{"compound": "individual Au adatom on top of the second pseudomorphic Au layer on Ru(0001)", "method": "r2SCAN+rVV10", "remark": "the adatom is metastable, as it's lower once it enters or rearranges the surface; the added element's arrangement is assumed", "minimum adatom–Au distance in the ground-state adsorption geometry [Å]": 2.72, "height above the topmost atom of the clean surface at the most stable adsorption site [Å]": 2.09, "Bader charge at the most stable site [e]": -0.02, "absolute Hirshfeld spin moment of the adatom at its most stable site [Bohr magnetons]": 0.00}